{"compound": "amorphous In-Ga oxide (In:Ga = 1:1)", "system": "In atom (bonded to 6 O; to 5 O without the defect; 2.64 Å from the defect) at interstitial H (charge -1; as a hydroxyl; nearest metals Ga at 2.6 Å, In at 2.6 Å, In at 2.6 Å, Ga at 3.1 Å and In at 3.2 Å)", "method": "DFT (r2SCAN)", "remark": "not checked against measurements; a learned potential made the glass; it may ionize in a larger cell; metals trap two of the electrons, and in HSE06 such forms are almost never as stable as charge +1; includes a lasting rearrangement of the glass; without the cell's charged background, about 0.2 eV higher per unit of positive charge; with the core hole its sign may differ", "initial-state ΔBE(In 1s) vs. the In mean in the defect-free film [eV]": -0.38, "initial-state contribution to the In 1s binding energy shift, referenced to the same atom with no defect present [eV]": -0.37}
{"compound": "amorphous ternary oxide containing indium and zinc in a mole ratio of 1 to 3", "system": "In atom (bonded to 6 O; 3.64 Å from the defect) at an O vacancy with one H 3.4 Å away (charge -1; as H on metal; the missing O was bonded to 3 In and 1 Zn; the metals nearest to the vacant site are In at 1.7 Å, Zn at 2.0 Å, Zn at 2.2 Å, Zn at 2.7 Å and Zn at 3.0 Å)", "method": "DFT (r2SCAN)", "remark": "not checked against measurements; a learned potential made the glass; it may ionize in a larger cell; metals trap two of the electrons, and in HSE06 such forms are almost never as stable as charge +1; without the cell's charged background, about 0.2 eV higher per unit of positive charge; with the core hole its sign may differ", "initial-state ΔBE(In 1s) vs. the In mean in the defect-free film [eV]": -0.09, "initial-state contribution to the In 1s binding energy shift, referenced to the same atom with no defect present [eV]": 0.06}
{"compound": "amorphous ternary oxide containing indium and gallium in a mole ratio of 2 to 1", "system": "In atom (with a share of the trapped electrons; neighbours O at 2.07, 2.16, 2.33 and 2.63 Å; nearest metal In at 2.94 Å; 2.13 Å from the defect) at interstitial H (charge -1; as a hydroxyl; nearest metals In at 2.1 Å, In at 2.4 Å, In at 2.4 Å, In at 2.7 Å and In at 2.8 Å)", "method": "DFT (r2SCAN)", "remark": "not checked against measurements; a learned potential made the glass; the structure isn't a minimum in HSE06; it may ionize in a larger cell; metals trap two of the electrons, and in HSE06 such forms are almost never as stable as charge +1; without the cell's charged background, about 0.2 eV higher per unit of positive charge; with the core hole its sign may differ", "initial-state ΔBE(In 1s) vs. the In mean in the defect-free film [eV]": 0.16, "initial-state contribution to the In 1s binding energy shift, referenced to the same atom with no defect present [eV]": 0.25}
{"compound": "amorphous In-Zn oxide (In:Zn = 1:2)", "system": "In atom (bonded to 5 O; 3.28 Å from the defect) at an O vacancy holding two H (charge 0; as two H on metals; the missing O was bonded to 2 In and 2 Zn; nearest metals In at 2.1 Å, Zn at 2.2 Å, Zn at 2.4 Å, In at 2.8 Å and Zn at 3.0 Å)", "method": "DFT (r2SCAN)", "remark": "not checked against measurements; a learned potential made the glass; includes a lasting rearrangement of the glass; with the core hole its sign may differ", "initial-state ΔBE(In 1s) vs. the In mean in the defect-free film [eV]": 0.01, "initial-state contribution to the In 1s binding energy shift, referenced to the same atom with no defect present [eV]": 0.01}